First-principles data

| Formula | Space group | System | Method | Result |
|---|---|---|---|---|
| Sr5LaAlHf3Ge2O18 | Cm | - | r²SCAN | calculated band gap 4.89 eV |
| triclinic AgScTe$_6$TiZr | P1, #1 | (001) slab | the study of adsorption in HSE06+D4 (starting from r2SCAN's structures) | adsorption energy of H by HSE06+D4 0.97 eV; adsorption energy of CO by HSE06+D4 -0.56 eV; adsorption energy of H less that of CO by HSE06+D4 1.54 eV |
| monoclinic ClCu$_{16}$Ge$_7$LaS$_{31}$Zn$_8$ | Cm, #8 | - | B3LYP | net magnetic moment 0.00 μB per atom |
| orthorhombic NiP$_4$Pt | Pna2$_1$, #33 | - | r²SCAN | net magnetic moment 0.00 μB per atom |